Computed values

formula	space group	system	functional	remark	result
CdZnO2	P3m1	Ni substituting for Zn, 1 in 9	PBEsol	doubtful: the moment doesn't fit the electron count, so bands are partly filled on this k-mesh	net spin magnetisation per cell 2.134 μB; largest single-site spin moment (m_max) 1.591 μB
SiS2	-	In(Si) defect in a sheet, substitution level 1/8	PBE+D3	-	net spin magnetisation per cell 1 μB; largest single-site spin moment (m_max) 0.159 μB
rutile TiO2	-	V(Ti)^{×} defect, simulation box of 24 atoms	LDA	-	net spin magnetisation per cell 0.009 μB; largest single-site spin moment (m_max) 0.024 μB
Pb2FeNbO6	Pmm2	N(O) defect (next to 2 Nb), 8.33% N doping	PBEsol	not the ground state; doubtful: the moment doesn't fit the electron count, so bands are partly filled on this k-mesh	net spin magnetisation per cell 8.198 μB; largest single-site spin moment (m_max) 3.101 μB
NiBrI	R3m	I(Br)^{×} defect, simulation box of 24 atoms	rev-vdW-DF2	doubtful	net spin magnetisation per cell 0.001 μB
NaYS2	R-3m	Cd(Na) defect, 25% Cd doping	LAK	doubtful: the moment doesn't fit the electron count, so bands are partly filled on this k-mesh	net spin magnetisation per cell 0.544 μB; largest single-site spin moment (m_max) 0.168 μB
WZ AlAs	-	S(As) defect, substitution level 1/18	LDA	doubtful	net spin magnetisation per cell 0.000 μB; largest single-site spin moment (m_max) 0.000 μB
ZrO2	Pnma	Nb substituting for Zr, 1 in 8	PBEsol	doubtful	net spin magnetisation per cell 0.034 μB; largest single-site spin moment (m_max) 0.010 μB
nitratine (NaNO3)	R-3c	Si(N) defect, 25% Si doping	LDA	-	net spin magnetisation per cell 1 μB; largest single-site spin moment (m_max) 0.174 μB
ordered W0.5Mo0.5SSe	P-6m2	Fe(Mo) defect, 11.1% Fe doping	LDA	-	net spin magnetisation per cell 1.999 μB; largest single-site spin moment (m_max) 1.334 μB
Ge3Si3N8	R3	Se substituting for N (next to 3 Ge), 1 in 16	PBEsol+D3(BJ)	doubtful	net spin magnetisation per cell 0.348 μB; largest single-site spin moment (m_max) 0.038 μB
GeSi5N8	I-4	neutral Si vacancy (site 1 of 2), 28-atom cell	PBEsol	-	net spin magnetisation per cell 4 μB; largest single-site spin moment (m_max) 0.677 μB
PbFe2TiO6	R3	Ti(Fe)^{×} defect (site 2 of 2), simulation box of 40 atoms	PBEsol	doubtful: the moment doesn't fit the electron count, so bands are partly filled on this k-mesh	net spin magnetisation per cell 4.827 μB; largest single-site spin moment (m_max) 3.627 μB
O3-NaCoO2	R-3m	neutral Na vacancy, 28-atom cell	PBEsol	-	net spin magnetisation per cell 1.002 μB; largest single-site spin moment (m_max) 0.129 μB
ceria (CeO2)	Fm-3m	Nd substituting for Ce, 1 in 8	WC	-	net spin magnetisation per cell 2 μB; largest single-site spin moment (m_max) 2.334 μB
gamma-NaFeO2	-	Ni(Fe) defect, substitution level 1/8	BLYP	-	net spin magnetisation per cell 2 μB; largest single-site spin moment (m_max) 3.483 μB